Within PBEsol, Cs2SCl4Br2 (I4/mmm, #139) is found to have a lowest optical phonon at the zone centre (negative if imaginary) of 43.67 cm⁻¹, a mean electronic relative permittivity of 3.945, a long-wavelength refractive index (mean over directions) of 1.986 and a birefringence (extraordinary less ordinary index) of 0.123.